Relaxed structures from a DFT study of a Ga vacancy near the interface of pseudomorphic Al0.25Ga0.75N on GaN(0001)

They can include metastable forms and reference structures, such as a clean host or a free molecule. Learned potentials proposed many of the starting structures, and made any amorphous part.

A periodic cell (Al20Ga139N160, charge +3), relaxed in r2SCAN:
319
Lattice="12.7344 0 0 0 11.0283 0 0 0 25.7721" pbc="T T T"
N 1.421 4.149 0.23
N 3.174 1.78 0.664
N 6.352 1.837 0.707
N 9.526 1.837 0.669
N 12.687 1.766 0.727
N 4.742 4.593 0.665
N 7.92 4.593 0.698
N 11.076 4.603 0.738
N 6.35 7.347 0.652
N 9.531 7.349 0.707
N 12.696 7.349 0.654
N 3.185 7.355 0.692
N 1.579 10.086 0.701
N 4.776 10.105 0.697
N 7.946 10.107 0.705
N 11.104 10.094 0.704
Ga 3.185 3.617 1.243
Ga 12.572 3.594 1.345
Ga 7.939 6.436 1.347
Ga 12.689 9.21 1.349
Ga 1.552 0.878 1.382
Ga 4.799 0.894 1.373
Ga 7.951 0.91 1.353
Ga 11.071 0.883 1.369
Ga 6.365 3.652 1.37
Ga 9.491 3.658 1.365
Ga 11.11 6.443 1.369
Ga 4.769 6.462 1.36
Ga 1.562 6.723 1.396
Ga 3.192 9.219 1.357
Ga 6.368 9.178 1.351
Ga 9.521 9.177 1.363
N 3.137 3.681 3.181
N 1.573 0.91 3.299
N 4.755 0.918 3.296
N 7.939 0.917 3.294
N 11.114 0.913 3.302
N 6.337 3.673 3.292
N 9.522 3.668 3.3
N 12.715 3.672 3.254
N 1.57 6.43 3.262
N 4.761 6.429 3.284
N 7.937 6.429 3.288
N 11.122 6.433 3.301
N 3.168 9.185 3.292
N 6.349 9.184 3.291
N 9.531 9.186 3.302
N 12.716 9.184 3.289
Ga 3.162 1.84 3.927
Ga 12.709 1.827 3.946
Ga 1.566 4.584 3.914
Ga 4.743 4.59 3.921
Ga 11.112 4.595 3.944
Ga 6.353 1.833 3.954
Ga 9.524 1.833 3.961
Ga 7.935 4.598 3.953
Ga 3.185 7.354 3.954
Ga 6.357 7.351 3.952
Ga 9.524 7.352 3.954
Ga 12.693 7.356 3.962
Ga 1.574 10.097 3.956
Ga 4.764 10.104 3.955
Ga 7.941 10.107 3.951
Ga 11.119 10.103 3.957
N 3.168 1.847 5.865
N 6.352 1.838 5.888
N 9.535 1.836 5.896
N 12.719 1.84 5.88
N 1.577 4.594 5.851
N 4.75 4.59 5.861
N 7.94 4.594 5.889
N 11.129 4.591 5.88
N 3.167 7.349 5.881
N 6.35 7.35 5.888
N 9.535 7.35 5.892
N 12.723 7.35 5.888
N 1.579 10.107 5.889
N 4.76 10.109 5.89
N 7.943 10.108 5.891
N 11.13 10.106 5.893
Ga 1.579 0.922 6.531
Ga 4.759 0.922 6.534
Ga 7.943 0.916 6.544
Ga 11.128 0.918 6.541
Ga 3.165 3.677 6.531
Ga 6.347 3.676 6.535
Ga 9.534 3.675 6.539
Ga 12.72 3.676 6.533
Ga 1.578 6.427 6.534
Ga 4.761 6.427 6.533
Ga 7.944 6.432 6.543
Ga 11.126 6.429 6.539
Ga 3.17 9.19 6.543
Ga 6.354 9.189 6.542
Ga 9.536 9.189 6.544
Ga 12.721 9.191 6.545
N 1.584 0.921 8.474
N 4.763 0.922 8.477
N 7.948 0.92 8.485
N 11.136 0.92 8.482
N 3.172 3.678 8.472
N 6.354 3.678 8.48
N 9.542 3.678 8.481
N 12.728 3.678 8.477
N 1.584 6.43 8.475
N 4.765 6.431 8.475
N 7.949 6.434 8.484
N 11.135 6.433 8.48
N 3.175 9.189 8.485
N 6.357 9.191 8.484
N 9.542 9.191 8.487
N 12.727 9.19 8.484
Ga 3.175 1.84 9.123
Ga 6.357 1.839 9.127
Ga 9.543 1.839 9.125
Ga 12.728 1.839 9.125
Ga 1.585 4.596 9.128
Ga 4.764 4.596 9.127
Ga 7.95 4.596 9.127
Ga 11.134 4.596 9.126
Ga 3.176 7.349 9.126
Ga 6.358 7.352 9.125
Ga 9.543 7.352 9.128
Ga 12.727 7.351 9.124
Ga 1.583 10.112 9.126
Ga 4.768 10.112 9.126
Ga 7.949 10.111 9.13
Ga 11.136 10.111 9.129
N -0.001 1.839 11.076
N 3.181 1.843 11.071
N 6.364 1.839 11.078
N 9.549 1.841 11.072
N 1.593 4.598 11.077
N 4.769 4.598 11.077
N 7.958 4.598 11.077
N 11.14 4.598 11.076
N -0.001 7.354 11.071
N 3.181 7.351 11.076
N 6.364 7.354 11.072
N 9.549 7.352 11.077
N 1.587 10.115 11.076
N 4.775 10.115 11.076
N 7.955 10.113 11.079
N 11.143 10.114 11.078
Ga 1.592 0.924 11.717
Ga 4.771 0.924 11.717
Ga 7.959 0.923 11.716
Ga 11.14 0.923 11.716
Ga 3.182 3.677 11.72
Ga 6.365 3.679 11.707
Ga 9.549 3.677 11.715
Ga 12.733 3.679 11.707
Ga 1.588 6.436 11.717
Ga 4.775 6.436 11.717
Ga 7.956 6.436 11.715
Ga 11.143 6.436 11.715
Ga 3.182 9.194 11.702
Ga 6.365 9.191 11.714
Ga 9.55 9.193 11.706
Ga 12.733 9.191 11.715
N 3.187 9.196 13.65
N 1.628 0.943 13.68
N 4.747 0.943 13.68
N 7.996 0.943 13.677
N 11.116 0.942 13.676
N 3.188 3.645 13.684
N 9.556 3.645 13.676
N 0.005 3.681 13.656
N 6.371 3.682 13.657
N 1.564 6.454 13.679
N 4.811 6.454 13.679
N 7.934 6.455 13.675
N 11.177 6.455 13.674
N 0.003 9.159 13.675
N 6.372 9.159 13.674
N 9.556 9.194 13.653
Ga 0.003 1.842 14.286
Al 3.187 1.843 14.28
Ga 6.374 1.842 14.283
Al 9.557 1.844 14.276
Ga 1.596 4.599 14.29
Ga 4.78 4.599 14.289
Ga 7.968 4.6 14.285
Ga 11.147 4.601 14.285
Al 0.002 7.357 14.272
Ga 3.188 7.359 14.28
Al 6.375 7.357 14.27
Ga 9.557 7.357 14.286
Ga 1.595 10.114 14.283
Ga 4.78 10.113 14.281
Ga 7.965 10.114 14.284
Ga 11.146 10.115 14.286
N 3.191 1.846 16.191
N 9.564 1.847 16.178
N 6.38 1.879 16.248
N 7.945 4.583 16.25
N 11.185 4.583 16.248
N 0.005 7.359 16.172
N 3.194 7.397 16.243
N 6.382 7.359 16.17
N 9.564 7.393 16.25
N 1.63 10.098 16.247
N 4.755 10.097 16.245
N 8.002 10.098 16.247
N 11.121 10.101 16.249
N 0.008 1.88 16.251
N 1.573 4.582 16.264
N 4.816 4.582 16.265
Ga 1.597 0.924 16.838
Ga 4.787 0.924 16.83
Ga 7.98 0.928 16.837
Ga 11.147 0.929 16.846
Al 0.004 3.68 16.835
Ga 3.193 3.676 16.843
Al 6.39 3.68 16.829
Ga 9.568 3.678 16.846
Ga 7.968 6.443 16.838
Ga 11.158 6.439 16.845
Ga 1.594 6.454 16.827
Ga 4.794 6.454 16.825
Ga 0.006 9.19 16.837
Al 3.193 9.2 16.831
Ga 6.381 9.192 16.833
Al 9.562 9.196 16.836
N 0.009 3.68 18.742
N 6.402 3.68 18.735
N 3.196 9.202 18.731
N 9.567 9.196 18.737
N 1.626 0.94 18.816
N 4.763 0.941 18.804
N 8.011 0.948 18.806
N 11.13 0.95 18.82
N 9.58 3.649 18.823
N 11.191 6.448 18.817
N 1.571 6.476 18.795
N 4.829 6.475 18.797
N 7.945 6.458 18.807
N 0.008 9.159 18.803
N 6.385 9.164 18.802
N 3.2 3.649 18.869
Ga 4.842 4.628 19.332
Al 3.197 1.806 19.359
Ga 6.39 1.845 19.388
Al 9.568 1.847 19.402
Ga 0.01 1.858 19.415
Ga 1.562 4.636 19.352
Ga 7.988 4.605 19.398
Ga 11.172 4.597 19.427
Al 0.007 7.365 19.4
Ga 3.196 7.374 19.39
Al 6.394 7.368 19.389
Ga 9.57 7.365 19.398
Ga 1.603 10.1 19.393
Ga 4.787 10.105 19.388
Ga 7.984 10.115 19.39
Ga 11.15 10.114 19.396
N 3.195 1.828 21.303
N 9.568 1.851 21.302
N 0.01 7.358 21.286
N 3.209 7.404 21.348
N 6.394 7.363 21.288
N 0.025 1.907 21.415
N 6.383 1.885 21.364
N 1.582 4.613 21.366
N 4.851 4.6 21.366
N 7.961 4.582 21.374
N 11.244 4.566 21.432
N 9.573 7.393 21.369
N 1.635 10.09 21.366
N 4.758 10.102 21.361
N 8.01 10.103 21.359
N 11.122 10.105 21.366
Ga 3.206 3.702 21.504
Ga 1.594 0.904 21.945
Ga 4.802 0.921 21.938
Al 6.407 3.677 21.94
Ga 4.799 6.479 21.927
Ga 6.391 9.198 21.938
Ga 7.986 0.928 21.954
Ga 11.144 0.929 21.953
Al 0.089 3.698 22.017
Ga 9.59 3.674 21.964
Ga 7.978 6.448 21.953
Ga 11.174 6.448 21.966
Ga 1.605 6.483 22.021
Ga 0.001 9.179 21.955
Al 3.199 9.196 21.956
Al 9.564 9.197 21.954
N 6.391 3.674 23.849
N 1.598 0.891 23.917
N 4.752 0.958 23.909
N 7.996 0.958 23.922
N 11.097 0.952 23.922
N 9.609 3.642 23.934
N 4.833 6.504 23.9
N 7.934 6.458 23.924
N 11.185 6.451 23.934
N 1.557 6.582 23.893
N 3.213 9.213 23.859
N 6.392 9.175 23.906
N 9.545 9.195 23.855
N 12.694 9.162 23.922
N 0.187 3.704 24.069
Ga 6.382 1.84 24.54
Al 9.549 1.846 24.547
Ga 8.03 4.612 24.526
Al 0.024 7.344 24.505
Ga 3.14 7.341 24.493
Al 6.409 7.405 24.528
Ga 9.562 7.369 24.528
Ga 1.573 10.013 24.515
Ga 4.803 10.069 24.52
Ga 7.978 10.125 24.526
Ga 11.117 10.101 24.524
Al 3.161 1.46 24.642
Ga 12.713 1.717 24.581
Ga 11.156 4.641 24.588
Ga 5.099 4.801 24.602
N 1.41 3.959 24.74

A periodic cell (Al20Ga139N160, charge +1, net moment 2 μB), relaxed in r2SCAN:
319
Lattice="12.7344 0 0 0 11.0283 0 0 0 25.7721" pbc="T T T"
N 1.432 4.412 0.433
N 4.716 4.571 0.647
N 12.684 7.348 0.645
N 3.161 1.808 0.654
N 6.345 1.83 0.705
N 9.525 1.832 0.677
N 12.692 1.78 0.742
N 7.916 4.588 0.706
N 3.16 7.326 0.68
N 6.341 7.341 0.654
N 9.519 7.347 0.711
N 1.575 10.088 0.7
N 4.754 10.095 0.707
N 7.938 10.102 0.71
N 11.109 10.091 0.715
N 11.084 4.593 0.753
Ga 1.535 6.411 1.187
Ga 4.764 0.899 1.343
Ga 7.941 0.91 1.344
Ga 3.129 3.64 1.265
Ga 6.331 3.66 1.337
Ga 4.749 6.429 1.312
Ga 7.926 6.431 1.339
Ga 3.16 9.164 1.337
Ga 6.348 9.173 1.337
Ga 12.709 9.172 1.333
Ga 1.564 0.883 1.356
Ga 11.088 0.884 1.363
Ga 12.619 3.607 1.361
Ga 9.495 3.659 1.357
Ga 11.112 6.442 1.353
Ga 9.521 9.178 1.355
N 3.136 3.665 3.217
N 1.559 6.381 3.18
N 1.571 0.9 3.293
N 4.747 0.906 3.286
N 7.933 0.908 3.293
N 11.11 0.9 3.307
N 6.33 3.664 3.28
N 9.515 3.658 3.302
N 12.702 3.654 3.285
N 4.754 6.412 3.261
N 7.93 6.422 3.289
N 11.114 6.423 3.297
N 3.159 9.167 3.283
N 6.343 9.174 3.287
N 9.525 9.177 3.302
N 12.714 9.17 3.284
Ga 3.157 1.829 3.919
Ga 6.341 1.825 3.931
Ga 9.521 1.822 3.949
Ga 12.708 1.813 3.938
Ga 1.559 4.579 3.91
Ga 4.736 4.58 3.906
Ga 7.924 4.586 3.934
Ga 11.107 4.585 3.934
Ga 3.146 7.317 3.884
Ga 6.339 7.337 3.929
Ga 9.522 7.341 3.939
Ga 12.722 7.325 3.903
Ga 1.571 10.085 3.931
Ga 4.75 10.089 3.928
Ga 7.933 10.096 3.936
Ga 11.121 10.086 3.94
N 3.157 7.332 5.846
N 3.164 1.833 5.868
N 6.347 1.828 5.88
N 9.531 1.826 5.894
N 12.716 1.826 5.883
N 1.572 4.582 5.859
N 4.748 4.58 5.859
N 7.935 4.584 5.883
N 11.123 4.582 5.881
N 6.344 7.34 5.878
N 9.531 7.341 5.887
N 12.724 7.335 5.86
N 1.575 10.097 5.879
N 4.755 10.098 5.877
N 7.939 10.099 5.886
N 11.126 10.094 5.888
Ga 1.576 0.907 6.52
Ga 4.755 0.909 6.518
Ga 7.938 0.908 6.529
Ga 11.125 0.905 6.528
Ga 3.162 3.667 6.518
Ga 6.342 3.667 6.52
Ga 9.529 3.667 6.526
Ga 12.716 3.665 6.521
Ga 1.575 6.419 6.514
Ga 4.75 6.42 6.508
Ga 7.938 6.423 6.525
Ga 11.129 6.423 6.517
Ga 3.165 9.17 6.511
Ga 6.347 9.179 6.523
Ga 9.532 9.179 6.529
Ga 12.72 9.173 6.518
N 1.582 0.912 8.471
N 4.763 0.913 8.47
N 7.946 0.913 8.479
N 11.133 0.912 8.478
N 3.171 3.67 8.468
N 6.353 3.671 8.474
N 9.539 3.671 8.477
N 12.725 3.67 8.474
N 1.582 6.424 8.466
N 4.761 6.425 8.463
N 7.947 6.427 8.476
N 11.134 6.427 8.47
N 3.173 9.179 8.468
N 6.355 9.184 8.474
N 9.54 9.184 8.481
N 12.725 9.181 8.471
Ga 3.173 1.832 9.112
Ga 6.355 1.831 9.116
Ga 9.541 1.832 9.116
Ga 12.726 1.831 9.115
Ga 1.583 4.59 9.115
Ga 4.762 4.591 9.113
Ga 7.948 4.59 9.116
Ga 11.132 4.591 9.115
Ga 3.173 7.343 9.112
Ga 6.354 7.345 9.11
Ga 9.542 7.344 9.115
Ga 12.726 7.345 9.112
Ga 1.582 10.102 9.111
Ga 4.764 10.103 9.111
Ga 7.947 10.104 9.118
Ga 11.136 10.102 9.117
N -0.001 1.835 11.07
N 3.181 1.838 11.064
N 6.364 1.835 11.071
N 9.55 1.837 11.068
N 1.592 4.595 11.07
N 4.77 4.595 11.069
N 7.959 4.594 11.071
N 11.139 4.595 11.07
N 3.181 7.348 11.068
N 6.364 7.35 11.063
N 9.55 7.347 11.07
N -0.001 7.35 11.065
N 1.587 10.109 11.068
N 4.774 10.11 11.068
N 7.955 10.109 11.073
N 11.144 10.109 11.072
Ga 1.592 0.919 11.711
Ga 4.771 0.919 11.71
Ga 7.96 0.92 11.712
Ga 11.141 0.919 11.712
Ga -0.001 3.675 11.701
Ga 3.182 3.673 11.711
Ga 6.365 3.676 11.7
Ga 9.55 3.674 11.712
Ga 1.589 6.433 11.711
Ga 4.775 6.433 11.71
Ga 7.956 6.433 11.71
Ga 11.143 6.433 11.712
Ga -0.001 9.187 11.711
Ga 3.181 9.189 11.698
Ga 6.365 9.188 11.708
Ga 9.55 9.189 11.7
N 0.007 3.68 13.65
N 3.188 9.195 13.647
N 9.558 9.194 13.649
N 1.629 0.942 13.673
N 4.75 0.942 13.672
N 7.998 0.942 13.674
N 11.119 0.942 13.674
N 3.19 3.644 13.674
N 9.559 3.645 13.673
N 6.374 3.681 13.65
N 1.566 6.454 13.673
N 4.812 6.455 13.672
N 7.936 6.454 13.671
N 11.181 6.454 13.673
N 0.006 9.158 13.673
N 6.373 9.159 13.67
Ga 0.008 1.844 14.292
Al 3.19 1.843 14.278
Ga 6.375 1.842 14.287
Al 9.56 1.844 14.279
Ga 1.598 4.599 14.29
Ga 4.783 4.599 14.288
Ga 7.969 4.599 14.288
Ga 11.152 4.599 14.291
Al 0.007 7.356 14.277
Ga 3.189 7.357 14.285
Al 6.376 7.357 14.272
Ga 9.56 7.356 14.288
Ga 1.598 10.115 14.288
Ga 4.782 10.113 14.284
Ga 7.967 10.114 14.285
Ga 11.149 10.115 14.289
N 3.195 1.848 16.178
N 9.569 1.85 16.179
N 6.382 1.881 16.248
N 7.949 4.585 16.249
N 0.012 7.359 16.175
N 3.196 7.398 16.245
N 6.384 7.361 16.168
N 9.569 7.396 16.248
N 1.634 10.104 16.249
N 4.758 10.101 16.244
N 8.005 10.101 16.245
N 11.126 10.104 16.25
N 0.015 1.886 16.255
N 1.577 4.585 16.252
N 4.822 4.585 16.25
N 11.193 4.584 16.252
Ga 4.784 0.931 16.845
Ga 7.983 0.932 16.846
Ga 3.198 3.68 16.849
Al 6.389 3.685 16.84
Ga 1.6 6.446 16.849
Ga 4.797 6.45 16.839
Ga 7.97 6.446 16.846
Ga 0.012 9.192 16.848
Al 3.196 9.202 16.84
Ga 6.382 9.194 16.842
Al 9.567 9.199 16.844
Ga 1.608 0.933 16.857
Ga 11.155 0.934 16.858
Al 0.018 3.687 16.856
Ga 9.575 3.681 16.858
Ga 11.164 6.441 16.857
N 6.4 3.688 18.738
N 3.2 9.207 18.733
N 9.572 9.203 18.738
N 1.639 0.957 18.828
N 4.761 0.954 18.811
N 8.018 0.953 18.808
N 11.139 0.959 18.825
N 0.033 3.694 18.759
N 3.208 3.655 18.823
N 9.59 3.656 18.827
N 1.579 6.463 18.811
N 4.831 6.47 18.8
N 7.949 6.465 18.807
N 11.196 6.453 18.821
N 0.017 9.165 18.806
N 6.386 9.168 18.802
Ga 0.021 1.873 19.443
Al 3.204 1.851 19.404
Ga 6.392 1.854 19.403
Al 9.575 1.854 19.417
Ga 1.611 4.616 19.423
Ga 4.818 4.613 19.377
Ga 7.989 4.608 19.41
Ga 11.191 4.601 19.45
Al 0.018 7.366 19.413
Ga 3.202 7.376 19.404
Al 6.393 7.369 19.399
Ga 9.575 7.371 19.41
Ga 1.613 10.115 19.408
Ga 4.788 10.117 19.402
Ga 7.986 10.119 19.404
Ga 11.157 10.121 19.411
N 3.206 1.859 21.323
N 9.575 1.859 21.309
N 0.013 7.369 21.29
N 3.214 7.414 21.349
N 6.397 7.371 21.29
N 0.031 1.928 21.432
N 6.391 1.89 21.366
N 1.626 4.604 21.418
N 4.865 4.603 21.359
N 7.975 4.59 21.374
N 11.259 4.575 21.444
N 9.575 7.403 21.371
N 1.64 10.106 21.369
N 4.762 10.111 21.363
N 8.011 10.108 21.365
N 11.126 10.116 21.37
Ga 3.25 3.705 21.878
Ga 4.803 6.476 21.944
Ga 1.609 0.924 21.97
Ga 4.801 0.932 21.964
Ga 7.99 0.936 21.969
Ga 11.155 0.943 21.978
Al 6.418 3.685 21.956
Ga 9.601 3.685 21.988
Ga 1.61 6.488 22.039
Ga 7.978 6.455 21.967
Ga 11.178 6.459 21.982
Ga 0.009 9.192 21.972
Al 3.202 9.205 21.968
Ga 6.387 9.201 21.96
Al 9.568 9.207 21.968
Al 0.11 3.72 22.077
N 1.619 0.936 23.926
N 4.742 0.969 23.924
N 8.001 0.957 23.929
N 11.106 0.969 23.936
N 6.404 3.68 23.851
N 9.61 3.657 23.949
N 4.817 6.466 23.9
N 7.929 6.465 23.925
N 11.174 6.474 23.936
N 1.545 6.632 23.896
N 3.212 9.227 23.858
N 6.373 9.165 23.92
N 9.545 9.207 23.862
N 12.701 9.2 23.925
N 0.184 3.732 24.13
Ga 6.378 1.85 24.532
Ga 4.861 4.643 24.493
Ga 7.995 4.615 24.532
Al 0.011 7.379 24.511
Ga 3.15 7.352 24.492
Al 6.374 7.368 24.531
Ga 9.551 7.376 24.533
Ga 1.593 10.069 24.519
Ga 4.78 10.105 24.53
Ga 7.964 10.119 24.531
Ga 11.122 10.123 24.536
Al 3.159 1.722 24.576
Ga -0.001 1.779 24.588
Al 9.553 1.857 24.555
Ga 11.176 4.657 24.601
N 1.445 4 24.821

A periodic cell (Al20Ga139N160, charge +4, net moment 1 μB), relaxed in r2SCAN:
319
Lattice="12.7344 0 0 0 11.0283 0 0 0 25.7721" pbc="T T T"
N 1.774 4.177 0.228
N 0.016 1.796 0.701
N 3.231 1.768 0.679
N 6.393 1.835 0.711
N 9.569 1.837 0.657
N 4.848 4.6 0.737
N 7.995 4.592 0.696
N 11.173 4.601 0.672
N 0 7.35 0.653
N 3.22 7.346 0.7
N 6.386 7.345 0.66
N 9.569 7.349 0.695
N 1.609 10.089 0.701
N 4.807 10.091 0.699
N 7.976 10.104 0.701
N 11.141 10.108 0.694
Ga 3.357 3.579 1.35
Ga 12.716 3.63 1.271
Ga 1.644 0.887 1.385
Ga 4.836 0.882 1.371
Ga 7.979 0.908 1.354
Ga 11.11 0.902 1.375
Ga 9.547 3.643 1.367
Ga 6.431 3.659 1.382
Ga 4.826 6.438 1.381
Ga 7.968 6.433 1.353
Ga 11.15 6.458 1.377
Ga 1.605 6.739 1.428
Ga 3.23 9.221 1.37
Ga 6.398 9.171 1.355
Ga 9.549 9.186 1.367
Ga 12.725 9.229 1.36
N 0.047 3.686 3.195
N 1.615 0.911 3.299
N 4.8 0.913 3.301
N 7.985 0.917 3.292
N 11.162 0.92 3.294
N 3.205 3.671 3.254
N 6.397 3.67 3.309
N 9.581 3.672 3.288
N 1.609 6.434 3.276
N 4.8 6.433 3.305
N 7.978 6.43 3.29
N 11.162 6.431 3.291
N 0.016 9.184 3.289
N 3.201 9.185 3.298
N 6.387 9.184 3.294
N 9.571 9.187 3.298
Ga 0.023 1.838 3.934
Ga 1.621 4.582 3.926
Ga 11.172 4.591 3.933
Ga 3.211 1.826 3.958
Ga 6.395 1.831 3.963
Ga 9.566 1.834 3.963
Ga 4.808 4.594 3.955
Ga 7.985 4.598 3.961
Ga 3.229 7.357 3.973
Ga 6.396 7.354 3.964
Ga 9.559 7.352 3.959
Ga 12.73 7.358 3.974
Ga 1.609 10.1 3.965
Ga 4.803 10.104 3.963
Ga 7.976 10.108 3.956
Ga 11.155 10.107 3.962
N 0.017 1.847 5.867
N 3.2 1.84 5.885
N 6.385 1.835 5.896
N 9.568 1.838 5.892
N 1.609 4.595 5.857
N 4.79 4.592 5.886
N 7.98 4.595 5.893
N 11.169 4.59 5.867
N 3.197 7.35 5.894
N 0.017 7.351 5.892
N 6.384 7.35 5.896
N 9.569 7.35 5.891
N 1.605 10.108 5.893
N 4.789 10.106 5.895
N 7.975 10.108 5.892
N 11.16 10.11 5.892
Ga 1.605 0.923 6.539
Ga 4.792 0.918 6.547
Ga 7.975 0.916 6.549
Ga 11.161 0.923 6.541
Ga 0.019 3.677 6.54
Ga 3.199 3.676 6.541
Ga 6.386 3.673 6.546
Ga 9.571 3.676 6.542
Ga 1.607 6.428 6.544
Ga 4.794 6.429 6.548
Ga 7.976 6.432 6.55
Ga 11.155 6.427 6.543
Ga 6.384 9.19 6.549
Ga 9.565 9.19 6.548
Ga 0.014 9.193 6.552
Ga 3.198 9.192 6.553
N 1.6 0.921 8.479
N 4.783 0.92 8.486
N 7.971 0.92 8.488
N 11.156 0.922 8.481
N 0.013 3.678 8.48
N 3.191 3.678 8.48
N 6.377 3.678 8.487
N 9.565 3.678 8.482
N 1.601 6.43 8.481
N 4.784 6.433 8.486
N 7.97 6.434 8.488
N 11.153 6.43 8.482
N 0.01 9.189 8.489
N 3.192 9.19 8.491
N 6.377 9.191 8.487
N 9.562 9.191 8.489
Ga 0.01 1.839 9.132
Ga 3.192 1.84 9.129
Ga 6.377 1.838 9.13
Ga 9.563 1.84 9.129
Ga 1.602 4.595 9.135
Ga 4.783 4.595 9.131
Ga 7.972 4.596 9.131
Ga 11.153 4.595 9.133
Ga 0.009 7.35 9.131
Ga 3.192 7.35 9.132
Ga 6.377 7.353 9.129
Ga 9.562 7.351 9.132
Ga 1.6 10.113 9.132
Ga 4.786 10.111 9.132
Ga 7.968 10.111 9.132
Ga 11.153 10.113 9.132
N 0.004 1.841 11.082
N 3.185 1.842 11.077
N 6.371 1.837 11.079
N 9.557 1.841 11.078
N 1.596 4.597 11.084
N 4.775 4.597 11.081
N 7.967 4.597 11.081
N 11.147 4.597 11.084
N 0.004 7.352 11.078
N 3.185 7.35 11.082
N 6.371 7.354 11.074
N 9.557 7.35 11.082
N 1.593 10.116 11.082
N 4.781 10.113 11.08
N 7.961 10.113 11.08
N 11.149 10.116 11.081
Ga 1.595 0.924 11.722
Ga 4.777 0.922 11.716
Ga 7.963 0.922 11.715
Ga 11.146 0.924 11.721
Ga 0.004 3.678 11.715
Ga 3.185 3.677 11.722
Ga 6.37 3.677 11.704
Ga 9.556 3.678 11.721
Ga 1.594 6.434 11.723
Ga 4.78 6.436 11.715
Ga 7.96 6.436 11.715
Ga 11.147 6.434 11.721
Ga 0.003 9.191 11.714
Ga 3.187 9.193 11.705
Ga 6.37 9.19 11.716
Ga 9.554 9.193 11.703
N 1.617 0.943 13.688
N 4.742 0.941 13.677
N 7.986 0.941 13.677
N 11.114 0.943 13.688
N 3.177 3.646 13.688
N 9.551 3.647 13.688
N 6.364 3.679 13.653
N 12.732 3.679 13.67
N 1.56 6.449 13.689
N 11.171 6.449 13.688
N 4.805 6.454 13.676
N 7.924 6.454 13.676
N 3.182 9.194 13.654
N 6.364 9.158 13.677
N 9.548 9.194 13.652
N 12.732 9.158 13.676
Al 3.183 1.841 14.272
Ga 6.363 1.842 14.283
Al 9.545 1.841 14.269
Ga 12.732 1.846 14.3
Ga 1.586 4.596 14.3
Ga 4.774 4.6 14.28
Ga 7.951 4.6 14.28
Ga 11.142 4.596 14.298
Ga 3.186 7.357 14.28
Al 6.363 7.357 14.271
Ga 9.543 7.357 14.277
Al 12.732 7.357 14.268
Ga 1.59 10.111 14.278
Ga 4.774 10.114 14.281
Ga 7.954 10.113 14.279
Ga 11.139 10.11 14.276
N 3.181 1.841 16.175
N 9.537 1.84 16.172
N 4.798 4.583 16.247
N 7.912 4.583 16.248
N 3.183 7.393 16.247
N 6.357 7.356 16.174
N 9.536 7.394 16.243
N 12.727 7.362 16.171
N 1.617 10.095 16.246
N 4.739 10.099 16.248
N 7.979 10.097 16.245
N 11.102 10.093 16.244
N 6.357 1.881 16.252
N 12.728 1.885 16.29
N 1.546 4.578 16.289
N 11.17 4.577 16.287
Ga 1.605 0.919 16.825
Ga 4.766 0.925 16.839
Ga 7.949 0.924 16.831
Ga 11.115 0.918 16.818
Ga 3.189 3.668 16.824
Al 6.353 3.681 16.836
Ga 9.523 3.669 16.819
Ga 4.776 6.438 16.835
Ga 7.94 6.441 16.831
Ga 1.582 6.458 16.817
Ga 11.134 6.457 16.814
Al 3.182 9.197 16.826
Ga 6.358 9.187 16.832
Al 9.536 9.196 16.825
Ga 12.726 9.195 16.825
Al 12.724 3.681 16.879
N 6.341 3.681 18.746
N 3.182 9.199 18.731
N 9.53 9.199 18.729
N 1.635 0.93 18.807
N 4.729 0.947 18.817
N 7.973 0.943 18.803
N 11.079 0.93 18.796
N 3.187 3.636 18.805
N 9.508 3.637 18.797
N 4.798 6.446 18.814
N 1.553 6.485 18.795
N 7.909 6.456 18.806
N 11.153 6.484 18.79
N 6.353 9.155 18.805
N 12.723 9.167 18.799
N 12.719 3.684 18.895
Ga 12.723 1.751 19.326
Ga 11.042 4.649 19.319
Ga 1.655 4.652 19.322
Al 3.181 1.845 19.407
Ga 6.355 1.848 19.393
Al 9.524 1.837 19.384
Ga 4.769 4.594 19.412
Ga 7.915 4.602 19.391
Ga 3.192 7.378 19.381
Al 6.353 7.358 19.393
Ga 9.518 7.378 19.381
Al 12.717 7.372 19.373
Ga 1.596 10.093 19.384
Ga 4.766 10.114 19.388
Ga 7.943 10.114 19.385
Ga 11.115 10.097 19.381
N 9.537 1.845 21.29
N 3.163 1.866 21.332
Al 12.706 3.686 21.274
N 11.122 4.6 21.345
N 6.347 7.353 21.297
N 12.71 7.364 21.275
N 6.354 1.883 21.368
N 12.725 1.854 21.354
N 1.55 4.612 21.352
N 4.748 4.566 21.419
N 7.89 4.579 21.37
N 3.178 7.398 21.353
N 9.529 7.398 21.358
N 1.615 10.089 21.364
N 4.732 10.102 21.363
N 7.976 10.099 21.358
N 11.094 10.098 21.359
Ga 1.594 0.911 21.933
Ga 4.768 0.927 21.948
Ga 7.946 0.924 21.95
Ga 11.111 0.925 21.923
Ga 9.512 3.669 21.922
Ga 7.932 6.443 21.945
Ga 1.569 6.465 21.905
Ga 11.127 6.46 21.915
Al 3.184 9.195 21.944
Ga 6.357 9.189 21.947
Al 9.529 9.2 21.938
Ga 12.717 9.195 21.935
Ga 3.108 3.686 21.984
Al 6.332 3.674 21.964
Ga 4.767 6.442 21.954
N 1.556 6.711 23.834
N 9.534 9.204 23.843
N 1.643 0.91 23.912
N 4.745 0.948 23.917
N 7.997 0.951 23.918
N 11.104 0.954 23.902
N 9.531 3.635 23.9
N 6.316 3.67 23.869
N 4.809 6.445 23.93
N 7.916 6.451 23.918
N 11.164 6.474 23.896
N 3.204 9.194 23.852
N 6.37 9.151 23.915
N 12.716 9.167 23.914
N 3.027 3.671 24.113
Ga 6.373 1.837 24.539
Al 9.539 1.839 24.543
Ga 7.889 4.603 24.527
Ga 3.232 7.37 24.527
Al 6.37 7.363 24.538
Ga 9.496 7.403 24.525
Al 12.688 7.386 24.538
Ga 1.614 10.038 24.525
Ga 4.798 10.106 24.523
Ga 7.948 10.123 24.526
Ga 11.102 10.079 24.522
Ga 0.014 1.495 24.619
Al 3.201 1.736 24.584
Ga 4.8 4.633 24.593
Ga 10.833 4.779 24.605
N 1.803 3.989 24.746
